Formula	Symmetry	System	Method	Remark	Least direct gap by G0W0 from r2SCAN [eV]	Excess of the least direct gap over the band gap by G0W0 from r2SCAN [eV]
ScHI2	P63/mmc	start: r²SCAN	G0W0 from r2SCAN	-	3.59	0.29
MgHg2S3	Imm2	start: r²SCAN	G0W0 from r2SCAN	-	1.73	0.00
Be2GeSiP4	I-4	start: r²SCAN	G0W0 from r2SCAN	-	2.14	0.32
Cs2NaSmF6	Fm-3m	-	G0W0 from r2SCAN	4f levels left out	11.19	0.00